formula	symmetry	method	plasma energy ħω_p [eV]	r.m.s. Fermi speed [×10⁵ m/s]	product of resistivity and mean free path [×10⁻¹⁶ Ω m²]
LaPt₃B	P4mm, no. 99	DFT (r2SCAN)	3.60	8.43	32.8